[r2SCAN+SOC] YRh2GaSi in P4/nmm, Zr substituting for Y, 1 in 8 (remark: doubtful: it includes the strain energy of another functional's geometry): substitution energy = 0.9 eV
[DFT-LDA] PbGeSn₂Se₃Te in Amm2: volume = 26 Å³ per atom
[HSE12s] Fe2Rh8PtAuGa4 in I4/mmm (remark: doubtful: it relaxed to a cell whose proportions differ from the given one's by over 8%): calculated band gap = 0.0 eV
[DFT (r2SCAN)] Fe8RuSi15 in I4mm: lattice constant a = 7.560 Å, lattice constant c = 10.37 Å
[SevenNet-0 (machine-learned potential)] TaCrB4 in P6/mmm, (11-20) surface, 4.6 Å film: surface energy = 2.1 J/m²
[r2SCAN+rVV10] Cs₂RbCr₃Se₆ in Cm: volume = 25 Å³ per atom
[DFT-LDA] TaNbP2 in Pc, (010) surface, 14.1 Å film: calculated band gap = 0.0 eV
[DD-RSH-CAM] alpha-V2O5 in Pmmn, Ru substituting for V, 1 in 8: calculated gap between filled and empty levels = 3.385 eV, net spin moment of the cell = 1 μB, largest spin moment on one atom = 0.497 μB
[PET-OMAD-S (machine-learned potential)] Ti₂InS in R3m: bulk modulus = 103 GPa
[DFT (PBEsol)] Y₂FeC₂ in C2/m: longitudinal speed of sound in a polycrystal = 5.833 km/s, transverse speed of sound in a polycrystal = 3.183 km/s, elastic Debye temperature = 427.9 K
[DFT (PBEsol)] Sc₄Ge₂Sb in I4̄2d: density of states within about 0.4 eV of the Fermi level = 0.735 states/eV per atom
[DFT (r2SCAN)] tetragonal Gd₂Mo₃O₁₂, S dopant on an O site (site 3 of 4), 1-in-24 replacement: net spin moment of the cell = 28 μB, largest spin moment on one atom = 6.750 μB
[PET-OMat-S (machine-learned potential)] Sc₃Co₂Si₃ in Cmcm, Zn dopant on a Si site (next to 3 Co, 5 Sc and 1 Si), 1-in-18 replacement: substitution energy = 1.5 eV
[DFT (r2SCAN)] Cu₂STe(110) surface in I4̄2d, 3.9 Å thick film: calculated band gap = 0.0 eV
[DFT (PBEsol)] B₅P₂AsSb₂ in C2, Bi dopant on a Sb site, 1-in-8 replacement (remark: doubtful: the cell isn't fully relaxed): substitution energy = 1.0 eV
[DFT (PBEsol)] rock-salt ZrN in Fm3̄m, Cr dopant on a Zr site, Cr doping level: 12.5%: density of states within about 0.4 eV of the Fermi level = 0.421 states/eV per atom, spin polarisation near the Fermi level = 0.98 %, net spin moment of the cell = 1.16 μB, largest spin moment on one atom = 1.537 μB
[SG4] Ca₂Sc₂AlSe₆ in C2/m: volume = 23 Å³ per atom
[DFT (r2SCAN)] VGa₂Al₈ in P1̄, Zn dopant on a Ga site, 1-in-6 replacement: lattice constant a = 3.814 Å, lattice constant b = 6.500 Å, lattice constant c = 7.337 Å, mean distance from the doped site to its 12 nearest neighbours = 2.825 Å, change in volume per atom = -0.400 %
[WC] Zr₄NO(110) surface in I4₁md, 10.7 Å thick film (remark: doubtful: it includes the strain energy of another functional's geometry): surface energy = 2.6 J/m²
[BEEF-vdW] YbNiAl in P-62m, (10-10) surface, 22.8 Å film (remark: 4f levels left out): calculated band gap = 0.0 eV
[DFT (r2SCAN)] Sr₃LaNi₈ in R3m: formation energy = 0.0 eV per atom
[DFT (r2SCAN)] PdZrAs₂(100) surface in P4/nmm, 9.7 Å thick film: mean distance to the nearest neighbour = 2.608 Å, distance between the film's outermost nuclei = 8.082 Å, shortest distance between two atoms = 2.459 Å
[PET-OMAD-S+D3(BJ) (machine-learned potential)] TaMoReS₆ in Cm, ultrathin sheet, 1 layer thick: cleavage energy = 0.9 J/m²
[DFT (r2SCAN)] TiCoAl in P6₃/mmc: lattice constant a = 4.171 Å, lattice constant c = 10.71 Å, density = 5.506 g/cm³, mean distance to the nearest neighbour = 2.511 Å, shortest distance between two atoms = 2.437 Å
[DFT (PBEsol)] KTlO₂(112̄0) surface in R3̄m, 5.2 Å thick film: surface energy = 0.6 J/m²
[r2SCAN+SOC] YIrGe(110) surface in Pnma, 3.6 Å thick film: work function = 3.6 eV
[PET-OMat-S (machine-learned potential)] Hf2Se3 in Cc, S substituting for Se (site 3 of 6), 1 in 24: substitution energy = -0.6 eV
[PET-OMat-S (machine-learned potential)] TiNb4C4 in I4/m, neutral Ti-on-Nb antisite, 36-atom cell, from the pure elements: formation energy = -0.6 eV
[hybrid DFT (HSE06)] BaMn₂Sn₂ in I4/mmm, neutral vacant Ba site, 25-site supercell, all Δμ = 0 relative to the elemental phases (remark: doubtful: it includes the strain energy of another functional's geometry): formation energy = 3.3 eV
[r2SCAN+SOC] CaLa₂Pd₂ in P4/mbm, neutral vacant Ca site, 30 atoms per supercell: density of states within about 0.4 eV of the Fermi level = 0.812 states/eV per atom
[hybrid DFT (HSE06)] BeGeN₂(010) surface in Pna2₁, 8.9 Å thick film: ionization potential = 6.8 eV
[DFT (PBEsol)] V₉Cu in Cmmm: calculated band gap = 0.0 eV